Simulation summary

We ran DFT (PBEsol) on CaCN2 (space group R-3m) and found that its electron effective mass m* is 0.60 m_0.

When GaAl2P3 (space group I-4m2) (+1.6% uniaxial strain along [001]) is calculated with PBE0@PBE (remark: doubtful: the k-mesh, or the interpolation on it, may be too coarse), the calculated smallest direct gap is 3.318 eV.